Calculated properties

compound  system  theory  shortest bond length Ti-N [Å]  longest bond length Ti-N [Å]  bond length Ti-Cl (to the adsorbate) [Å]
bare TiN (100) substrate  surface Ti atom (bonded to 5 N, and to Cl of the adsorbate; level with the adsorbate-free surface's top heavy atom; one of 4 alike) beside intact adsorbed TiCl4, adsorbate coverage of 0.86 per nm²  r2SCAN+rVV10  2.07  2.19  2.50